* In4AsPSb2 (Cm, monoclinic), +2.4% shear deformation between [010] and [100]: HSE06 calculated band gap 0.30 eV
* MgB2C2 (I4/mcm): r2SCAN m_h* (harmonic average over directions) 0.373 m0
* LiLaCoCu (C2): r2SCAN density of states within about 0.4 eV of the Fermi energy 0.558 states/eV per atom, largest normal-mode wavenumber at the simulation cell's Brillouin-zone center 314.5 1/cm
* YAuS2 (R-3m, rhombohedral): LAK formation energy from the elements -1.64 eV atom⁻¹
* InP (P42/mnm, tetragonal): PET-OMAD-S (machine-learned potential) compression modulus 60 GPa; vs experimental value: InP (cubic, F-43m): bulk modulus = 71 GPa
* Cs2Pd2PtSe4 (Fmmm, orthorhombic), (010) in-plane biaxial strain of +0.75%: AM05 calculated band gap 1.02 eV
* ScZrNi4Al2 (P-6m2, hexagonal): PET-OMat-S (machine-learned potential) formation energy from the elements -0.62 eV atom⁻¹
* AlLaPt (P4/nmm, tetragonal): PBEsol atomic volume 21.5 Å^3/atom
* CaLaPd (I4mm): r2SCAN ρ(300 K) 48.7 μΩ·cm
* CrRe3Fe2Al2 (Fmmm): SevenNet-0 (machine-learned potential) (remark: doubtful: it relaxed to a cell whose proportions differ from the given one's by over 8%) atomic volume 13.4 Å^3/atom
* Sc2S2Se (Immm, orthorhombic): PBEsol m_h* (harmonic average over directions) 0.309 m0, G_Hill 36.38 GPa, Hill-averaged Young's modulus 90.44 GPa, Poisson's ratio (Hill) 0.243, longitudinal sound speed in the polycrystalline material 5.516 km s⁻¹
* Zr4BN3 (Pm-3m): PBEsol atomic volume 12.3 Å^3/atom
* CsRb2InCl4 (P2/m, monoclinic): r²SCAN+rVV10 calculated band gap 3.66 eV
* ordered Mg0.75Cd0.25O (P4/nmm, tetragonal): DD-RSH-CAM calculated lowest direct band-gap energy E_dir 5.511 eV
* Ca2WO5 (C2, monoclinic): HSE06 calculated lowest direct band-gap energy E_dir 5.249 eV
* LiCdInSe3 (Cm, monoclinic), (001) in-plane biaxial strain of +2.4%: r²SCAN+D4 mean electronic dielectric constant ε_∞ 5.778, directionally averaged long-wavelength refractive index 2.404